Q: What does r²SCAN+rVV10 with HSE06 band edges give for tungsten-site rhenium in 2H-WSe2?
A: The zero phonon line (hole capture at charge 0) is 1.08 eV, the relaxation energy (hole capture at charge 0) is 0.23 eV, the mean phonon energy (hole capture at charge 0) is 16 meV, the lower bound on the Huang Rhys factor (hole capture at charge 0) is 14.1, the classical barrier to nonradiative capture (hole capture at charge 0) is 0.81 eV and the emission width at 300 K (hole capture at charge 0) is 0.26 eV.